Pb3ZnS2Se2 (R3m) by HSE06 => ΔEf -0.5 eV/atom
Ca2CdH6 (No. 225) by PBEsol => K0 49 GPa
MgBePb2As4 (No. 82) by rVV10 => cell volume per atom 27 Å3/atom
HfCo2Ga (No. 225), -3% uniaxial deformation along [111] by BEEF-vdW (remark: without LO-TO splitting) => maximum zone-center phonon frequency (no LO-TO splitting) 239 cm^-1